{"compound": "Bi on Mo's site in amorphous Mo2C", "system": "mean over sites", "method": "r2SCAN", "remark": "not checked against measurements; a learned potential made the glass; some hops end in hardly any well; only 2 sites gave a value; sites were chosen for an easy hop of the host's atom", "barrier to hop into a neighbouring Mo vacancy [eV]": 0.65}